Crystal & Space group & Case & Method & Remark & Result \\
\hline
Ru$_2$Co$_2$GeSi$_3$ & Pm & - & DFT-PBEsol & - & mean distance from the Ru site to its 10 nearest neighbours 2.606 Å \\
In$_4$Ni$_3$Pt & R3 & - & PW91 & - & formation energy -0.07 eV per atom \\
WMoS$_2$Se$_2$ & P$\bar{6}$m2 & - & optB88-vdW & - & hole mass (harmonic mean over directions) 0.750 m_e \\
Al$_3$Cu$_2$ & P$\bar{3}$m1 & - & EAM (force field) & without LO-TO splitting & highest zone-center phonon frequency 300 cm⁻¹ \\
FeCo2NiB4 & Pm & - & PET-OMat-S (machine-learned potential) & - & volume 7.8 Å³ per atom \\
Mn$_2$Ca$_3$O$_7$ & Cmcm & uniaxial strain ∥ [001]: -1.2% & DFT-PBE & - & hole mass (harmonic mean over directions) 2.286 m_e; largest spin moment on one atom 2.397 μB; energy relative to the unstrained cell 1.122 meV/atom; uniaxial stress, positive in tension -2.639 GPa \\
Co3Ni4Cu3 & P3m1 & -2% biaxial strain in the (0001) plane & EAM (force field) & - & volume 11.0 Å³ per atom \\
ZrHf$_3$O$_8$ & P$\bar{4}$m2 & (100)-plane biaxial strain: -2% & DFT (r2SCAN) & - & lattice constant c 10.17 Å; density 9.706 g/cm³; mean distance to the nearest neighbour 2.057 Å; shortest distance from O to its first shell of neighbours 2.042 Å; longest distance from O to its first shell of neighbours 2.089 Å; strain normal to the (100) plane 1.604 % \\
Ga$_2$B$_3$P$_5$ & Imm2 & - & HSE06@PBE & - & calculated band gap 1.09 eV \\
ReWSe$_4$ & P2$_1$/m & at 4 GPa & PBE+D3(BJ) & - & longest distance from W to its first shell of neighbours 2.778 Å; change in volume -6.196 % \\
Cd2Zn5S6Se & R3m & - & SevenNet-l3i5 (machine-learned potential) & - & shear modulus (Hill average) 22.06 GPa; Young's modulus (Hill average) 59.20 GPa; elastic constant C11 94.59 GPa; elastic constant C12 45.01 GPa; elastic constant C13 41.39 GPa; elastic constant C33 116.9 GPa \\
InHF$_2$ & P4/mmm & under biaxial strain of -2.4% in the (001) plane, other dimensions fixed & PBEsol+D3(BJ) & - & mean electron effective mass 0.30 electron masses \\